First-principles data

hybrid DFT (HSE06) predicts that NaUBr6 (No. 5) has a computed least direct gap of 2.84 eV.
r2SCAN+U gives SrMg2NiF8 (No. 65) a computed least direct gap of 5.36 eV.
hybrid DFT (HSE06) predicts that Ac(BH4)3 (No. 226) has a computed least direct gap of 6.55 eV, a computed band gap with spin-orbit coupling of 6.36 eV and a computed least direct gap with spin-orbit coupling of 6.36 eV.
hybrid DFT (HSE06) predicts that BaLaNiRuO6 (I-4) has a computed least direct gap of 2.58 eV.